First-principles data

[DFT-HSE06] MgBeSi₂P₄ [I4̄, no. 82]: hole conductivity effective mass (directional harmonic mean) = 0.395 m0